* cubic Fe₄C (No. 215): DFT-PBE enthalpy of formation 0.51 eV/atom
* monoclinic SnPtS₄ (No. 10), under biaxial strain of +2% in the (100) plane: PBE+D3(BJ) strain energy E_s 8.318 meV atom⁻¹, average in-plane stress (tensile positive) 3.308 GPa
* orthorhombic Mg₃FeB₈ (No. 65), under biaxial strain of +1% in the (001) plane: DFT-PBE magnetization M 0.13 μB per atom
* rhombohedral ordered Ga₀.₈In₀.₂N (No. 166): DFT-PBEsol volumetric mass density 7.688 g cm⁻³, ⟨d_NN⟩ 2.139 angstrom, lattice constant a 3.044 angstrom, lattice parameter c 37.44 angstrom, mean Ga-site bond distance (CN = 6) 2.129 angstrom
* monoclinic LuYTa₂O₈ (No. 5): DFT-PBEsol average electron effective mass 1.44 m0
* orthorhombic HfSi₃O₈ (No. 71): PBE0@PBE calculated bandgap 6.37 eV
* Cu2InAlSe4 (P-3m1): MACE-MPA-0 (machine-learned potential) enthalpy of formation -0.36 eV/atom
* tetragonal ordered Mg₀.₂₅Hg₀.₂₅Zn₀.₅Te (No. 115): DFT-PBE enthalpy of formation -0.48 eV/atom